First-principles data

At the DD-RSH-CAM level, sulfur substituting for oxygen (SO) in anatase titania (remark: an unsure finite-size correction) shows a (+6/0) thermodynamic transition level above the valence band edge of 3.09 eV and a (+6/0) thermodynamic transition level below the conduction band edge of 1.57 eV.
According to DD-r²SCAN, carbon substituting for oxygen (CO) in baddeleyite-type hafnium dioxide (on the O site with 3 Hf neighbours at a mean 2.08 Å, net spin 0 μB at charge +2 and 1 μB at charge +1, in a metastable form at charge +2) (remark: one charge is never the lowest (negative U); the spin is unsure; a lower electronic state was found) has a (+2/+1) thermodynamic transition level above the valence band edge of 3.08 eV and a (+2/+1) thermodynamic transition level below the conduction band edge of 3.50 eV.
At the HISS level, Cr on In's site in bixbyite In2O3 in Ia-3 (on the In site with 6 O neighbours at a mean 2.19 Å, net spin 1 μB at charge +2 and 2 μB at charge +1) (remark: this method missed its lab check) shows a (+2/+1) thermodynamic transition level above the valence band edge of 0.65 eV and a (+2/+1) thermodynamic transition level below the conduction band edge of 2.90 eV.
At the DD-r²SCAN level, Ga on Si's site next to a vacancy of Si in zinc-blende SiGe in F-43m (an ordered alloy, net spin 0 μB at charge -1 and 1 μB at charge -2) (remark: the same atoms are lower as another defect; the spin is unsure; the pair isn't bound at some charges) shows a (-1/-2) thermodynamic transition level above the valence band edge of 0.64 eV and a (-1/-2) thermodynamic transition level below the conduction band edge of 0.45 eV.